First-principles data

PBEsol gives CoCuSn<sub>4</sub> (P4/mmm, #123) a density of electronic states g(E) within roughly 0.4 eV on either side of the Fermi level of 0.463 states/eV per atom. HSE06 predicts that the Co<sub>Al</sub> defect in MoSi2-type Au<sub>2</sub>Al (I4/mmm, #139) (1 in 9) has a density of electronic states g(E) within roughly 0.4 eV on either side of the Fermi level of 0.218 states/eV per atom, a near-E<sub>F</sub> spin polarization of -4.21 %, a net spin magnetic moment per cell of 1.944 μB and a largest on-site spin moment of 2.008 μB. TASK gives the As<sub>Al</sub> defect in CsCl-type cobalt aluminide (12.5% As) a density of electronic states g(E) within roughly 0.4 eV on either side of the Fermi level of 0.390 states/eV per atom, a near-E<sub>F</sub> spin polarization of 50.27 %, a net spin magnetic moment per cell of 3.104 μB and a largest on-site spin moment of 0.482 μB. PBEsol predicts that Ni<sub>7</sub>PdPt<sub>8</sub> (C2/m, #12) (far pair) has a density of electronic states g(E) within roughly 0.4 eV on either side of the Fermi level of 1.509 states/eV per atom, a near-E<sub>F</sub> spin polarization of -32.15 %, a net spin magnetic moment per cell of 14.78 μB, a largest on-site spin moment of 0.742 μB and a binding energy E<sub>b</sub> of the defect pair (negative for attraction) of 0.023 eV. AM05 gives HfZrIr<sub>2</sub>Ni<sub>2</sub> (Pm, #6) a density of electronic states g(E) within roughly 0.4 eV on either side of the Fermi level of 0.758 states/eV per atom. vdW-DF3-opt2 predicts that antiperovskite Ni<sub>3</sub>ZnC has a density of electronic states g(E) within roughly 0.4 eV on either side of the Fermi level of 0.694 states/eV per atom. HSE06 predicts that the I<sub>Se</sub> defect (site 2 of 2) in Y<sub>6</sub>Ge<sub>2</sub>SbSe<sub>3</sub> (P-1, #2) (1 in 12) has a density of electronic states g(E) within roughly 0.4 eV on either side of the Fermi level of 0.204 states/eV per atom. HSEsol gives Y<sub>4</sub>AuCu<sub>2</sub>Zn (R-3m, #166) a density of electronic states g(E) within roughly 0.4 eV on either side of the Fermi level of 0.554 states/eV per atom.